First-principles data

LDA gives the point defect V_Si (q = 0) (site 2 of 2) in GeSi3O8 [C2, No. 5] (simulation box of 24 atoms) a net spin magnetization integrated over the cell of 4 Bohr magnetons and a largest local spin magnetic moment μ_spin of 0.599 Bohr magnetons. GGA-PBEsol predicts that a neutral Ga vacancy in LiGaS2 [P3m1] (36-atom cell) (remark: doubtful: the moment doesn't fit the electron count, so bands are partly filled on this k-mesh) has a net spin magnetization integrated over the cell of 1.5 Bohr magnetons and a largest local spin magnetic moment μ_spin of 0.590 Bohr magnetons. GGA-PBE predicts that a neutral Sb interstitial in In2Al3As4Sb [Cm] (30-atom cell) (remark: doubtful: the moment doesn't fit the electron count, so bands are partly filled on this k-mesh) has a net spin magnetization integrated over the cell of 0.557 Bohr magnetons and a largest local spin magnetic moment μ_spin of 0.112 Bohr magnetons. GGA-PBEsol predicts that Fe substituting for Ti (site 1 of 2) in BaSrTi2O6 [R3m] (1 in 6) has a net spin magnetization integrated over the cell of 2.001 Bohr magnetons and a largest local spin magnetic moment μ_spin of 1.662 Bohr magnetons. LDA+U predicts that a vanadium substitutional on Si (site 2 of 2) in HfZrSi2O8 [Cm, No. 8] (25% V-doped) has a net spin magnetization integrated over the cell of 1 Bohr magnetons and a largest local spin magnetic moment μ_spin of 0.974 Bohr magnetons. HSE predicts that the point defect P_Te (next to 2 Bi and 1 Sb) in a sheet of BiSbSTe2 (12.5% P-doped) (remark: doubtful) has a net spin magnetization integrated over the cell of 0.500 Bohr magnetons and a largest local spin magnetic moment μ_spin of 0.064 Bohr magnetons. GGA-PBEsol gives the point defect Cd_Ga (site 1 of 3) in InGaN2 [Cm, No. 8] (16.7% Cd-doped) (remark: doubtful) a net spin magnetization integrated over the cell of 0.093 Bohr magnetons and a largest local spin magnetic moment μ_spin of 0.017 Bohr magnetons. rev-vdW-DF2 predicts that N substituting for O (6-fold site) in Mg2H2O3 [P-3m1] (1 in 12) has a net spin magnetization integrated over the cell of 1 Bohr magnetons and a largest local spin magnetic moment μ_spin of 0.535 Bohr magnetons. PW91 predicts that La substituting for Zr (site 1 of 2) in HfZr3O8 [P-4m2] (16.7% La) (remark: doubtful: the moment doesn't fit the electron count, so bands are partly filled on this k-mesh) has a net spin magnetization integrated over the cell of 0.749 Bohr magnetons and a largest local spin magnetic moment μ_spin of 0.084 Bohr magnetons. GGA-PBEsol predicts that the point defect C_N (next to 3 Ge) in Ge5SiN8 [I-4, No. 82] (1-in-16 replacement) has a net spin magnetization integrated over the cell of 1 Bohr magnetons and a largest local spin magnetic moment μ_spin of 0.397 Bohr magnetons. r²SCAN predicts that the point defect Al_As (q = 0) in Al2PAs [R3m, No. 160] (+1.2% biaxial strain in the (0001) plane (cubic {111}), 28-atom supercell) has a net spin magnetization integrated over the cell of 2 Bohr magnetons and a largest local spin magnetic moment μ_spin of 0.186 Bohr magnetons. GGA-PBE predicts that the point defect H_i (q = 0) in RbLuO2 [R-3m, No. 166] (simulation box of 28 atoms) has a net spin magnetization integrated over the cell of 0.926 Bohr magnetons and a largest local spin magnetic moment μ_spin of 0.056 Bohr magnetons.